Simulation summary

| compound | symmetry | functional | result |
|---|---|---|---|
| β-NaFeO2-type MgSiN2 | - | an optimally tuned hybrid (PBE-based) | excess of the minimum direct energy gap over Eg as predicted by the optimally tuned hybrid 0.46 eV; tuned SR EXX fraction 28.7 %; quadratic spread of the Wannier function used to tune the functional 1.31 Å² |
| tetragonal Ga2SiSe | I-42d, tetragonal | an optimally tuned hybrid (PBE-based, with a spin-orbit correction) | excess of the minimum direct energy gap over Eg as predicted by the optimally tuned hybrid 0.10 eV |
| tetragonal InPS4 | I-4, tetragonal | an optimally tuned hybrid (PBE-based, with a spin-orbit correction) | excess of the minimum direct energy gap over Eg as predicted by the optimally tuned hybrid 0.11 eV |
| orthorhombic Rb2LiNbS4 | Fddd, orthorhombic | an optimally tuned hybrid (PBE-based, with a spin-orbit correction) | excess of the minimum direct energy gap over Eg as predicted by the optimally tuned hybrid 0.00 eV |
| monoclinic Ca3AlN3 | P2_1/c, monoclinic | an optimally tuned hybrid (PBE-based) | excess of the minimum direct energy gap over Eg as predicted by the optimally tuned hybrid 0.13 eV; tuned SR EXX fraction 19.3 %; quadratic spread of the Wannier function used to tune the functional 2.07 Å² |
| monoclinic Y(NO3)3 | P2_1/c, monoclinic | an optimally tuned hybrid (PBE-based, with a spin-orbit correction) | excess of the minimum direct energy gap over Eg as predicted by the optimally tuned hybrid 0.00 eV |
| ilmenite MgTiO3 | - | an optimally tuned hybrid (PBE-based) | excess of the minimum direct energy gap over Eg as predicted by the optimally tuned hybrid 0.02 eV; tuned SR EXX fraction 25.3 %; quadratic spread of the Wannier function used to tune the functional 1.00 Å² |
| PbZrO4 | P2/c | an optimally tuned hybrid (PBE-based, with a spin-orbit correction) | excess of the minimum direct energy gap over Eg as predicted by the optimally tuned hybrid 0.16 eV |